Crystal	Symmetry	System	Method	Remark	Result
Zr8Ru3Zn	P4/mmm, tetragonal	-	DFT-r2SCAN	-	lowest optical phonon at the zone centre (negative if imaginary) 43.03 cm⁻¹
TaIr7	Fm-3m, cubic	-	GFN1-xTB (tight binding)	-	lowest optical phonon at the zone centre (negative if imaginary) 87.17 cm⁻¹
C3H6N6O5	P2_1/c, monoclinic	-	r2SCAN+D3(BJ)	-	lowest optical phonon at the zone centre (negative if imaginary) 35.43 cm⁻¹
Na3Mg4Y	P4/mmm, tetragonal	-	DFT-PBEsol	-	lowest optical phonon at the zone centre (negative if imaginary) 40.84 cm⁻¹
ordered Zr0.5Ti1.5Pd2InSb	C2, monoclinic	-	PET-OMat-S (machine-learned potential)	-	lowest optical phonon at the zone centre (negative if imaginary) 86.17 cm⁻¹
AuCuSb	F-43m, cubic	-	DFT-PBEsol	-	lowest optical phonon at the zone centre (negative if imaginary) 100.6 cm⁻¹
MnCu3Te4	P-43m, cubic	-	DFT (LDA)	-	lowest optical phonon at the zone centre (negative if imaginary) 58.87 cm⁻¹
ThCr2Si2-type BaCu2S2	-	+0.75% uniaxial deformation along [110]	DFT-r2SCAN	doubtful: the differences between the cells may be largely numerical noise or rounding	lowest optical phonon at the zone centre (negative if imaginary) 72.03 cm⁻¹
Co3Pt4Cu5	P3m1, trigonal	-	DFT-PBEsol	-	lowest optical phonon at the zone centre (negative if imaginary) 22.07 cm⁻¹
Ti2Pt3	Cmcm	-	PET-OMat-S (machine-learned potential)	-	lowest optical phonon at the zone centre (negative if imaginary) 49.86 cm⁻¹
ordered Hf0.5Zr0.5	P-6m2, hexagonal	(0001) in-plane biaxial strain of +2%	DFT-PBEsol	-	lowest optical phonon at the zone centre (negative if imaginary) 84.90 cm⁻¹
CoCuAl2	P4/mmm, tetragonal	-	BEEF-vdW	-	lowest optical phonon at the zone centre (negative if imaginary) 150.9 cm⁻¹
Ca4PdO6	R-3c, rhombohedral	-	DFT-PBEsol	-	lowest optical phonon at the zone centre (negative if imaginary) 111.1 cm⁻¹; mean electronic relative permittivity 5.117; long-wavelength refractive index (mean over directions) 2.262
Nb3Cr	Immm, orthorhombic	-	SevenNet-l3i5 (machine-learned potential)	doubtful: it relaxed to a cell whose proportions differ from the given one's by over 8%	lowest optical phonon at the zone centre (negative if imaginary) 101.3 cm⁻¹
K2ZnSnSe4	I-42m	-	DFT-r2SCAN	-	lowest optical phonon at the zone centre (negative if imaginary) 74.52 cm⁻¹
V5AgC2	Immm, orthorhombic	-	PET-MAD-S 1.6 (machine-learned potential)	-	lowest optical phonon at the zone centre (negative if imaginary) 109.8 cm⁻¹